Simulation summary

When an O atom (bonded to 3 In and 1 Ga; 2.72 Å from the defect) at an O vacancy (charge +2; the missing O was bonded to 2 Ga and 3 Zn; nearest metals Zn at 2.1 Å, Ga at 2.2 Å, Zn at 2.4 Å, Zn at 2.4 Å and Ga at 2.8 Å) in low-density a-InGaZnO4 model with ρ = 5.53 g·cm⁻³ is calculated with DFT (r2SCAN) (remark: such values missed their lab check; a learned potential made the glass; includes a lasting rearrangement of the glass), the quadrupole coupling C_Q of ¹⁷O is -2.98 MHz and the field-gradient asymmetry η is 0.73.